{"compound": "decomposition of surface-bound CH3CH(CH3)O to surface-bound CH3C(CH3)O and hydrogen adatom on Ru(0001)", "method": "harmonic transition-state theory on RPBE//rev-vdW-DF2", "log10 of the forward rate constant in s⁻¹ (200 °C)": 4.4, "log10 of the forward rate constant in s⁻¹ (300 °C)": 5.9, "log10 of the forward rate constant in s⁻¹ (400 °C)": 7.0, "log10 of the backward rate constant in s⁻¹ (300 °C, per site at unit coverages)": 8.2}